Computed values

rutile-structured TiO₂ with 2 yttrium substituted for titanium and 1 missing oxygen atom per 8 formula units, epitaxial (001) film at -2% biaxial strain, lowest in energy of the configurations tested, Imm2
functional: PBEsol
remark: not checked against measurements
strain energy relative to the stress-free cell: 20.9 meV per formula unit
mean in-plane stress (positive if tensile): -4.9 GPa

rock-salt MgO, (001) film at +2% biaxial strain, space group I4/mmm
functional: LDA
remark: not checked against measurements
strain energy relative to the stress-free cell: 15.5 meV per formula unit
mean in-plane stress (positive if tensile): 6.6 GPa